First-principles data

DFT-HSE06 gives Fe substituting for Ta in Ta2SnO6 (C2/c) (1 in 8) (remark: doubtful: differences from other cells or methods may come from unequal k-meshes, smearings or other settings) a largest on-site spin moment of 1.791 μ_B.

DFT-PBEsol predicts that the neutral molybdenum vacancy (site 4 of 4) in trigonal TaMo4CN4 (P3m1) (supercell size: 40 atoms) has a DOS near EF (about ±0.4 eV) of 0.429 states/eV per atom.

DFT-r2SCAN gives monoclinic Sc4STe5 (C2/m) a cell volume per atom of 28.2 Å^3/atom.

DFT-PBEsol predicts that monoclinic Y2O3(001) (C2/m) (5.6 Å thick) has a computed bandgap energy of 1.28 eV. In the lab, bulk Y2O3 (cubic, Ia-3) shows a band gap of 5.6 eV.